DFT results

Crystal; Symmetry; Functional; Net moment [μB per atom]
MnTiMoO6; P42nm; r2SCAN+U; 0.56
BaMnSe3; P21/m; r2SCAN+rVV10; 0.60